First-principles data

[r²SCAN+rVV10] orthorhombic CsPrCdTe₃ [Cmcm, orthorhombic]: m_h* (∥ a) = 0.22 m₀, c-axis hole effective mass = 1.8 m₀, hole effective mass along the b axis = 1.8 m₀
[r²SCAN+rVV10] rhombohedral Na₂UI₆ [R3̄, rhombohedral]: basal-plane hole effective mass = 18 m₀, c-axis hole effective mass = 6.0 m₀
[r²SCAN+U] Ba2Co3F10 [C2/m]: hole effective mass along the b axis = 22 m₀
[r²SCAN+U] monoclinic PbZnCo₂F₈ [P2/m, monoclinic]: hole eff. mass (8° from a) = 2.2 m₀, hole eff. mass (8° from ab-plane normal) = 2.7 m₀, hole effective mass along the b axis = 7.4 m₀
[r²SCAN+rVV10] YInBr6 [C2]: hole effective mass m_h* at 8° to the [101] axis = 0.98 m₀, hole effective mass m_h* at 7° to the [101̄] axis = 4.2 m₀, hole effective mass along the b axis = 6.5 m₀
[r2SCAN meta-GGA] tetragonal NaLaCu₂F₈ [I422, tetragonal]: basal-plane hole effective mass = 31 m₀
[r2SCAN meta-GGA] orthorhombic Gd₃NSe₃ [Pnma, orthorhombic]: c-axis hole effective mass = 0.74 m₀, hole effective mass along the b axis = 1.7 m₀, m_h* (∥ a) = 1.8 m₀
[r²SCAN+rVV10] triclinic C₁₇H₁₉MnO₂ [P1̄, triclinic]: hole effective mass m_h* at 11° to the [110] axis = 40 m₀
[r2SCAN meta-GGA] monoclinic Sr₂SiS₄ [P2₁/m, monoclinic]: hole effective mass along the b axis = 0.57 m₀, hole eff. mass (30° from ab-plane normal) = 2.2 m₀, hole eff. mass (30° from a) = 22 m₀
[r²SCAN+U+rVV10] Cs2FeSnBr6 [Immm]: hole effective mass along the b axis = 1.0 m₀, m_h* (∥ a) = 1.0 m₀, c-axis hole effective mass = 1.1 m₀
[r²SCAN+rVV10] triclinic C₁₆H₁₃ClO₂S [P1̄, triclinic]: hole effective mass m_h* at 26° to the [111] axis = 3.2 m₀, hole effective mass m_h* at 17° to the [111̄] axis = 12 m₀, hole effective mass m_h* at 13° to the [11̄0] axis = 26 m₀
[r²SCAN+U+rVV10] monoclinic Mn₃Ga₂Cl₈ [C2/m, monoclinic]: effective mass of holes at 15° to the bc-plane normal = 2.2 m₀, m_h* (15° from c) = 3.3 m₀, hole effective mass along the b axis = 3.7 m₀
[r2SCAN meta-GGA] monoclinic SrGeS₂ [Pm, monoclinic]: hole eff. mass (6° from a) = 0.36 m₀, hole effective mass along the b axis = 0.53 m₀, hole eff. mass (6° from ab-plane normal) = 2.2 m₀
[r2SCAN meta-GGA] monoclinic Sr₂TiO₄ (strontium orthotitanate) [P2₁/c, monoclinic]: effective mass of holes at 29° to the bc-plane normal = 4.1 m₀, hole effective mass along the b axis = 4.2 m₀, m_h* (29° from c) = 41 m₀
[r2SCAN meta-GGA] trigonal CdCoIO₆ [P312, trigonal]: basal-plane hole effective mass = 12 m₀, c-axis hole effective mass = 14 m₀
[r²SCAN+rVV10] orthorhombic FrK₄Br₅ [Immm, orthorhombic]: hole effective mass along the b axis = 0.34 m₀, m_h* (∥ a) = 32 m₀
[r²SCAN+rVV10] triclinic C₁₄H₁₇N₅OS₂Zn [P1̄, triclinic]: hole effective mass m_h* at 16° to the [011̄] axis = 6.9 m₀, hole effective mass m_h* at 26° to the [111] axis = 20 m₀, hole effective mass m_h* at 18° to the [11̄1̄] axis = 37 m₀
[r²SCAN+rVV10] triclinic C₄H₁₃NO₆P₂Zn [P1̄, triclinic]: m_h* (∥ a) = 1.7 m₀
[r²SCAN+rVV10] monoclinic Rb₂Sc₂HfTe₆ [C2/m, monoclinic]: m_h* (∥ a) = 0.25 m₀, hole effective mass along the b axis = 0.26 m₀, hole effective mass perpendicular to the ab plane = 9.6 m₀
[r2SCAN meta-GGA] orthorhombic Ag₄ClF₃ [Pmmn, orthorhombic]: c-axis hole effective mass = 0.77 m₀, m_h* (∥ a) = 0.84 m₀, hole effective mass along the b axis = 1.0 m₀
[r2SCAN meta-GGA] tetragonal HgZnGeS₄ [I4̄, tetragonal]: basal-plane hole effective mass = 0.70 m₀, c-axis hole effective mass = 6.6 m₀
[r²SCAN+rVV10] monoclinic KHfPS₅ [C2/m, monoclinic]: hole effective mass along the b axis = 2.0 m₀, m_h* (10° from c) = 4.6 m₀, effective mass of holes at 10° to the bc-plane normal = 8.1 m₀
[r²SCAN+rVV10] triclinic C₁₄H₂₆N₄O₁₀ [P1̄, triclinic]: m_h* (8° from c) = 42 m₀
[r²SCAN+U+rVV10] V2OF7 [Cm]: c-axis hole effective mass = 4.8 m₀